Calculated properties

| formula | space group | system | functional | result |
|---|---|---|---|---|
| Mg2YPt9 | #123 | Cd atom occupying a Mg lattice site, substitution level 1/4 | PBEsol | substitutional energy 1.56 eV |
| BaRuZnP | #129 | - | PBEsol | formation energy per atom -0.63 eV per atom |